DFT results

compound, symmetry, method, remark, formation energy [eV/atom], lab value
VCo6Ge3Si3, P6mm, PBE, doubtful: it includes the strain energy of another functional's geometry, -0.28, -
SnGeSi2O8, C2, revPBE, -, -2.00, -
CuAl3, P4/mmm, WC, -, -0.11, -
In5AlN6, P3m1, PET-MAD-S 1.6 (machine-learned potential), -, -0.31, -
Ni6GaSi2, P-62m, PET-OMat-S (machine-learned potential), -, -0.44, -
Ag3V2SbO6, C2/m, PBE+U, -, -1.51, -
MnCoPd3Fe3, Pmm2, SevenNet-l3i5 (machine-learned potential), -, -0.06, -
Na3CaYSe4, P-43m, SevenNet-l3i5 (machine-learned potential), -, -1.28, -
Ca2AuScO4, P4/mmm, RPBE, -, -2.06, -
HgBa2CdO4, P4/mmm, PBE, doubtful: it includes the strain energy of another functional's geometry, -1.59, -
Y3In2Ga3, P-6m2, PBE, -, -0.31, -
Cu4Zn4AsP3, P-43m, SevenNet-0 (machine-learned potential), -, -0.08, -
KNaH2S2, Pm, PBE, -, -0.71, -
zinc blende silicon carbide, -, SevenNet-l3i5 (machine-learned potential), -, -0.27, "formation enthalpy = -65.3 kJ/mol, or -0.338 eV/atom (cubic, beta, 298.15 K)"
Na2GaBC2, P-6m2, SevenNet-0 (machine-learned potential), -, 0.50, -
La5Si3, P63/mcm, SevenNet-l3i5 (machine-learned potential), -, -0.59, -